Ti3CuAl3Ge2 (P-62m); r2SCAN meta-GGA; imaginary part of the interband dielectric function at 3 eV 17; imaginary part of the interband dielectric function at 5 eV 14
Ca2Ni3GaAs4 (P-4m2); r2SCAN meta-GGA; imaginary part of the interband dielectric function at 0.5 eV 74; imaginary part of the interband dielectric function at 0.75 eV 35; imaginary part of the interband dielectric function at 1 eV 24; imaginary part of the interband dielectric function at 1.25 eV 16; imaginary part of the interband dielectric function at 1.5 eV 14; imaginary part of the interband dielectric function at 2 eV 9.9